Computed values

reaction Hacac* → acac* + H* on Al/Rh-terminated RhAl(110), Hacac: acetylacetone (enol), acac: acetylacetonate
functional: harmonic transition-state theory on RPBE//rev-vdW-DF2
log10 of the backward rate constant in site⁻¹ s⁻¹ at 300 °C and unit coverages: 3.7
log10 of the reactive uptake coefficient per gas-surface collision at T = 300 °C: -14.1